Calculated properties

## Sn₂Cu₃Ag₃ (space group No. 25), (001)-plane biaxial strain: +1%
DFT (LDA) results
D(E) averaged from about 0.2 eV below to about 0.2 eV above E_F: 0.255 states/eV per atom
mean in-plane stress σ_∥ (positive = tensile): 1.325 GPa